{"formula": "FePO4", "sg": "C2, No. 5", "xc": "r²SCAN+U", "calculated density [g/cc]": 2.16, "energy relative to competing phases [meV atom⁻¹]": 41, "experiment": "FePO4 (phase not stated): density = 3.04 g/cm³"}
{"formula": "Ba4Cu2S3", "sg": "P-3m1", "xc": "PBEsol", "formation energy from the elements [eV atom⁻¹]": -1.38}
{"formula": "AuGaTe2", "sg": "I-42m, No. 121", "xc": "r²SCAN+rVV10", "calculated density [g/cc]": 6.95, "energy relative to competing phases [meV atom⁻¹]": 55, "cohesive energy per atom [eV atom⁻¹]": 3.17}
{"formula": "Co2AsO3Cl", "sg": "Ama2, No. 40", "xc": "r²SCAN+U", "formation energy from the elements [eV atom⁻¹]": -1.25}
{"formula": "ZnTiN2", "sg": "Pna2_1, No. 33", "xc": "PBE", "calculated density [g/cc]": 4.79, "energy relative to competing phases [meV atom⁻¹]": 13, "cohesive energy per atom [eV atom⁻¹]": 5.08}
{"formula": "Zr6FeIn2", "sg": "P-62m, No. 189", "xc": "BEEF-vdW", "formation energy from the elements [eV atom⁻¹]": -0.20}
{"formula": "NaSiH3", "sg": "Cm, No. 8", "xc": "r2SCAN", "volume [Å³ per atom]": 14.6}
{"formula": "NbV2N", "sg": "C2221", "xc": "PBEsol", "volume [Å³ per atom]": 12.2}
{"formula": "In2SiH2Te2", "sg": "Imm2, No. 44", "xc": "r2SCAN", "volume [Å³ per atom]": 27.4}
{"formula": "CoRh2Zn", "sg": "P4/mmm, No. 123", "case": "transition: Curie", "xc": "PBE linear response, mean field", "mean-field T_C from linear-response exchange parameters [K]": 570}
{"formula": "Hg2CdZnTe4", "sg": "I-42m, No. 121", "xc": "r²SCAN with spin-orbit coupling", "r2SCAN spin splitting at the valence band maximum [meV]": 1, "r2SCAN Rashba coefficient α_R at the valence band maximum [eV Å]": 0.29, "r2SCAN spin splitting at the conduction band minimum [meV]": 0.000, "r²SCAN conduction-band-edge Rashba constant [eV Å]": 0.18, "uniaxial spin fraction at the CB edge (r2SCAN) [%]": 50}
{"formula": "VMnB2", "sg": "P2_1/m, No. 11", "xc": "r2SCAN", "volume [Å³ per atom]": 8.8}
{"formula": "KZn2InF6", "sg": "P4/mmm, No. 123", "xc": "r2SCAN", "volume [Å³ per atom]": 13.6}
{"formula": "Re2P", "sg": "Pnma, No. 62", "case": "without spin polarization", "xc": "r2SCAN", "calculated density [g/cc]": 16.37, "cohesive energy per atom [eV atom⁻¹]": 6.46, "D(E_F) [per eV per atom]": 0.42, "experiment": "Re2P (Pnma): density = 16.4 g/cm³ (X-ray)"}
{"formula": "Lu4Ag4O9", "sg": "Cm, No. 8", "xc": "r2SCAN", "volume [Å³ per atom]": 14.7}
{"formula": "MgGa2Se4", "sg": "I-4, No. 82", "xc": "r²SCAN+rVV10", "volume [Å³ per atom]": 25.1}
{"formula": "Cs2AgAlC6", "sg": "Amm2, No. 38", "xc": "r2SCAN", "net spin moment [μB/atom]": 0.00}
{"formula": "Mg2VO3", "sg": "Imm2, No. 44", "xc": "r2SCAN", "calculated energy band gap [eV]": 1.34}
{"formula": "BeCO3", "sg": "Pna2_1, No. 33", "xc": "r2SCAN", "calculated density [g/cc]": 2.28, "cohesive energy per atom [eV atom⁻¹]": 6.00}
{"formula": "PtGa2Te4", "sg": "P-3m1", "xc": "r2SCAN", "net spin moment [μB/atom]": 0.00}
{"formula": "LiCoMnO4", "sg": "Imma, No. 74", "xc": "PBE+U", "calculated density [g/cc]": 4.55}
{"formula": "NaLiB2O4", "sg": "P2_1/c, No. 14", "case": "compare: mixture", "xc": "RPBE against the same mixture", "RPBE energy relative to the mixture of competing phases [meV atom⁻¹]": -6}
{"formula": "CsLuHgTe3", "sg": "Cmcm, No. 63", "xc": "HSE06", "calculated energy band gap [eV]": 1.67}
{"formula": "TlLuF6", "sg": "P-6, No. 174", "case": "gap: HSE06, wavelength: 589, thickness: 500", "xc": "r²SCAN+rVV10 with independent particles and HSE06's gap, at long wavelengths", "index of refraction n(λ → ∞) at the independent-particle level": 1.64, "long-wavelength birefringence in the independent-particle approximation": 0.027}